Simulation summary

## MgO(100) (clean surface), surface O atom (bonded to 4 Mg, and to Si of the adsorbate; 0.3 Å above the adsorbate-free surface's top heavy atom) beside reacted trisilylamine (rearranged), coverage 0.71 per nm²
r²SCAN+rVV10 results
remark: other products may be lower
minimum O–Mg bond length: 2.14 Å
longest O-Mg bond distance: 2.40 Å
d(O–Si_ads): 1.68 Å

## clean (110) surface of tungsten, C atom (bonded to 2 O and C, and to W of the surface) of intact adsorbed acetic acid, coverage 0.88 per nm²
r²SCAN+rVV10 results
remark: at best metastable, as a reacted form is lower
minimum C–O bond length: 1.45 Å
longest C-O bond distance: 1.47 Å
internuclear distance of the carbon-carbon bond: 1.50 Å
adsorbate–substrate bond distance d(C–W): 2.20 Å
height h above the top non-H atom of the adsorbate-free slab: 2.0 Å

## SrZn$_5$ [Pnma, #62], r2SCAN structure, axes b < c < a
LAK + Boltzmann transport with a constant mean free path results
remark: the same calculation in r2SCAN missed its lab check
apparent carrier density 1/(e·abs(⟨R$_H$⟩)) at 295 K: 1.54 ×10²² cm⁻³
Hall-effect mobility at 295 K per nm of carrier mean free path: 2.00 cm²/Vs

## a-InGaZnO$_4$ functionalized with OH at 6.9 groups/nm², In atom (bonded to 2 O of the surface) of intact adsorbed InCp, coverage 0.86 per nm²
r²SCAN on r²SCAN+rVV10 geometries results
remark: one small patch, and a learned potential made the glass; the surface is metastable, as it has a lower form; partly dissociated, with a bond stretched by over 18%
Bader charge on In in the ground state: 0.72 e
Bader charge of In with the core hole (hole charge included): 1.32 e
Bader electron gain ΔN of the adsorbate in response to core ionization (overestimates the transferred charge): 0.24

## Al$_2$Ca [Fd-3m, #227], Al$_{i}$, in an open site, not as a dumbbell, lowest such form found
r2SCAN results
relaxation volume V$_{rel}$ calculated with a supercell of 96 lattice sites: 52.3 Å^3

## GB diffusion of self-interstitial Ni in CsCl-type NiAl along the symmetric Σ5 (310) boundary with tilt axis [001]
RPBE results
remark: not checked against measurements
activation energy for migration along [001]: 1.20 eV

## isolated neutral Na–Pd diatomic system, lowest electronic state found, relative to the separate atoms
scalar-relativistic MP2 results
remark: not checked against measurements; less sure, as one determinant describes the pair poorly
interaction potential at an internuclear distance of 0.7 Å: 332.5 eV

## monoclinic (P21/c) HfO2 with Te on 12.5% of the cation sites, stress-free, one quasi-random Hf28Te4O64 cell
HSE06 results
remark: not checked against measurements
theoretical E$_{gap}$ (counting any defect levels): 4.30 eV

## ZrO$_2$:Tb (Pca2₁, 6.25% cation-site substitution, 1.56% of O sites vacant for charge balance), stress-free, one quasi-random Zr30Tb2O63 cell
r²SCAN+rVV10 results
remark: not checked against measurements
average high-frequency dielectric constant ε$_∞$: 4.98

## S substituting for Si at the coincidence interface of Si-terminated CoSi2(111) with N-terminated wurtzite AlN(000-1), substituting for Si 1.9 Å from the interface plane, one solute atom per 1.10 nm², matched at 9:13 surface cells, rotated by 13.9°, AlN strained by 0.7% and 0.7%
r2SCAN results
remark: not checked against measurements; an idealized interface, with no sites tried inside the AlN; the solute relaxes over 1 Å off that site
ΔE$_{seg}$ from a substitutional site in bulk CoSi$_2$ (negative = attractive): -0.29 eV

## a free-standing (111) film of 5 cation layers cut from polar orthorhombic (Pca21) HfO2, polar axis c, bare
r²SCAN+rVV10 results
remark: not checked against measurements; includes the effect of the field from its faces' net charge
surface excess energy per unit area relative to the parent crystal, averaged over both sides: 1.763 J/m^2
relative energy ΔE referenced to monoclinic P21/c bulk: 539.1 meV per cation

## alpha-quartz SiO2 [P3221], B on Si's site next to interstitial Li, charge 0, C1 but nearly C2 symmetry, local vibrational mode: the 2nd highest of 4, mostly of atoms other than the defect's B, in a phonon gap
PBEsol at r²SCAN's lattice results
remark: its lab check passed, but had no case like this
harm. freq.: 947 1/cm

## amorphous gallium zinc oxide with an atomic Ga:Zn ratio of 2:1, Zn atom (neighbours O at 1.94, 1.98, 2.05, 2.22 and 2.27 Å; nearest metal Ga at 3.12 Å; 3.34 Å from the defect) at an O vacancy holding one H (charge 0; as H on metal; the missing O was bonded to 2 Ga and 1 Zn; nearest metals Ga at 1.6 Å, Ga at 1.8 Å, Zn at 2.1 Å, Ga at 3.2 Å and Ga at 3.3 Å)
r2SCAN results
remark: not checked against measurements; a learned potential made the glass; the isotropic part lacks core polarization; this form is never the stable one in HSE06
⁶⁷Zn Fermi contact coupling constant: 13.4 MHz
⁶⁷Zn hyperfine tensor eigenvalue closest to zero: 11.9 MHz
intermediate-magnitude principal value of the ⁶⁷Zn hyperfine tensor: 12.6 MHz
⁶⁷Zn hyperfine tensor eigenvalue of greatest magnitude: 15.7 MHz

## *CH$_3$NHCCH$_2$ → *CH$_2$CNHCH$_2$ + *H over Ni(111)
r²SCAN+rVV10//rev-vdW-DF2 results
remark: not checked against measurements
reaction energy at infinite separation of the adsorbed species: 0.08 eV

## sapphire (Al$_2$O$_3$), V$_{Al}$, charge +3, spin 2, about C1 symmetry, nucleus: O with 4 Al at 1.87 to 1.99 Å, 2.31 Å from the atom with the most spin
DD-PBE0 on HSE06 geometries results
remark: a lower, rearranged state exists; the state is in doubt; the ground state is unsure
isotropic ¹⁷O HFCC: -7.49 MHz
anisotropic ¹⁷O hyperfine coupling constant b (A∥ = a + 2b): -5.44 MHz
eQV_zz/h at the ¹⁷O nucleus: 2.98 MHz
local spin population from Voronoi analysis: 0.121 electrons

## non-crystalline In–Ga–Zn oxide with [In]:[Ga]:[Zn] = 4:1:1, Zn atom (neighbours O at 1.91, 2.02, 2.16 and 2.16 Å; H at 1.73 Å; nearest metal In at 2.98 Å; 1.73 Å from the defect) at an O vacancy holding one H (charge -1; as H on metal; the missing O was bonded to 2 In, 1 Ga and 1 Zn; nearest metals Zn at 1.8 Å, In at 1.8 Å, Zn at 2.5 Å, In at 2.7 Å and In at 3.5 Å)
LAK ΔSCF on r²SCAN geometries results
remark: not checked against measurements; a learned potential made the glass; it may ionize in a larger cell; metals trap two of the electrons, and in HSE06 such forms are almost never as stable as charge +1; without the cell's charged background, about 0.2 eV higher per unit of positive charge
ΔE$_B$(Zn 2p) with respect to the pristine-film Zn average: 0.02 eV

## gas-phase electron-impact dissociative ionization AsF$_2$ + e⁻ → F⁺ + AsF + 2e⁻
r²SCAN-D4//ωB97X-D3(BJ) results
remark: not checked against measurements
thermochemical threshold at 0 K: 22.12 eV

## isolated neutral Sr–Pd diatomic system, lowest electronic state found, relative to the separate atoms
scalar-relativistic PBE0 results
remark: not checked against measurements
interaction potential at an internuclear distance of 0.7 Å: 864.6 eV
interaction potential at an internuclear distance of 0.8 Å: 524.6 eV
interaction potential at an internuclear distance of 0.9 Å: 315.3 eV
interaction potential at an internuclear distance of 1 Å: 191.3 eV
interaction potential at an internuclear distance of 1.1 Å: 118.0 eV
interaction potential at an internuclear distance of 1.2 Å: 73.68 eV

## β-Si$_3$N$_4$(0001) terminated with 6.0 NH$_2$ and 6.0 NH groups per nm², reaction N-H* + CoCp2 → N-Co(C5H5)* + CpH (first ligand exchange), 1.50 nm² cell
HSE06-D3(BJ)//r²SCAN+rVV10 results
remark: r2SCAN+rVV10 missed its lab check on barriers; a spin crossing wasn't calculated; its electronic state is in doubt
transition-state energy relative to the adsorbed state: 2.05 eV
transition-state energy relative to the separated reactants: 1.48 eV
reverse reaction barrier relative to the adsorbed product state: 0.30 eV
overall energy barrier including desorption (largest rise from any state to a later one): 2.05 eV

## non-crystalline In–Ga–Zn oxide with [In]:[Ga]:[Zn] = 2:2:1, hydroxyl's O at interstitial H (charge -1; with two electrons trapped on metals)
HSE06 on r²SCAN geometries results
remark: such values missed their lab check; a learned potential made the glass; some sites may ionize in a larger cell; some sites aren't minima in HSE06; some sites include a lasting rearrangement of the glass; most sites are probably less stable than at charge +1
mean magnitude of the ¹⁷O quadrupolar coupling constant C_Q over 32 sites: 5.40 MHz
smallest absolute ¹⁷O quadrupole coupling constant C_Q among 32 sites: 1.85 MHz
largest absolute ¹⁷O quadrupole coupling constant C_Q among 32 sites: 7.29 MHz
¹⁷O C_Q magnitude std. dev. (1σ, 32 sites): 1.11 MHz
size of the quadrupole coupling C_Q of ¹⁷O (mean over the 4 sites where it's bonded to 2 In): 5.86 MHz
mean magnitude of the ¹⁷O quadrupolar coupling constant C_Q over the 4 sites coordinated by 2 In and 1 Ga: 5.61 MHz

## aqueous-phase reaction of OH⁻ with SiH$_2$(OH)-SiH(SiH$_3$)$_2$ (Si cluster model) that breaks the Si-Si bond, 3 further explicit waters, etchant at 1 mol/L, direct path with no adduct
r²SCAN-D4/SMD//B3LYP-D4 results
remark: this method missed its lab check; the change with temperature is unreliable
log10 k (Eyring, per bond, k in s⁻¹, 80 °C, 1 M etchant): 2.7

## Si-H scission by OH⁻ (aq., SiH$_2$(GeH$_3$)-H cluster for SiGe), 3 further explicit waters, etchant at 1 mol/L, associative path
LC-ωPBE-D3(BJ)/SMD//B3LYP-D4 results
remark: this method missed its lab check
G(reactant complex) − G(separated reactants) at 25 °C: 30.0 kJ mol⁻¹
ΔG of TS1 for Si-O bond formation at 25 °C with respect to the separate reactants: 58.8 kJ mol⁻¹
free-energy difference at 25 °C (first intermediate, an adduct, minus separated reactants): 38.0 kJ mol⁻¹
ΔG$_{TS2}$ relative to the free reactants (Si-H breaking, T = 25 °C): 75.1 kJ mol⁻¹
ΔG(separated reactants → Int2) at 25 °C, with the bond cleaved and a new substituent on the central atom: 60.3 kJ mol⁻¹
free energy of the product complex with respect to the isolated reactants at 25 °C: -55.2 kJ mol⁻¹

## reaction Co(tmeda)Cl2* + SiCl3* → Co(tmeda)Cl* + SiCl4* on Co/Si-terminated CoSi(100), tmeda: tetramethylethylenediamine
rev-vdW-DF2 results
remark: the saddle has no imaginary mode on a rigid slab; the barrier may be far too high, as the path may not begin at the reactant's lowest pose
r(Co···Cl) of the scissile bond in the transition structure: 3.19 Å
r(Cl···Si) of the newly forming bond in the transition structure: 2.70 Å
Q$_{ads}$^TS (Bader, net): -0.59 e
ZPE difference between transition state and initial state: -0.06 eV

## bare copper(111), reaction HfCp(NMe2)3 → Hf(C5H5)(NMe2)2* + NMe2* (HfCp(NMe2)3 = (cyclopentadienyl)tris(dimethylamido)hafnium) at a full inhibitor layer of methanesulfonic acid (bound by MeSO3H → CH3SO3* + ½ H2; 5.4 per nm²), less one molecule per cell,, 1.48 nm² cell, gas at 10 Pa
transition-state theory on rev-vdW-DF2//r²SCAN+rVV10 results
remark: not checked against measurements; an unconfirmed saddle; the inhibitors move aside, over an unknown barrier; the reference layer relaxed to a lower form; with estimated vibrations
common logarithm of the forward reaction rate coefficient (per second, from the adsorbed state) at 250 °C: -7.8